First-principles data

Task: estimate the HSE06 result for a GeO₄Sn(100) slab (P4̄2₁m, No. 113) (4.7 Å thin film).
Answer: calculated band gap Eg 4.14 eV

Q: What does PBE give for the (010) surface of WNbO4 (Cmmm) (10.6 Å film)?
A: The work function φ is 4.53 eV.

Q: What does HSE03 give for a Si atom occupying a N lattice site (Si_N) (site 1 of 3) in N₅Sc₄Y (R3̄m, No. 166) (on 1 of 15 sublattice sites) (remark: doubtful)?
A: The total spin moment ms of the cell is 0.000 Bohr magnetons and the largest single-site spin moment (m_max) is 0.000 Bohr magnetons.

Task: estimate the r2SCAN+rVV10 result for a Pb atom occupying an Al lattice site (Pb_Al) in AlInO₆Sc₂ (R3, No. 146) (on 1 of 4 sublattice sites) (remark: doubtful: it includes the strain energy of another functional's geometry).
Answer: substitution energy 6.97 eV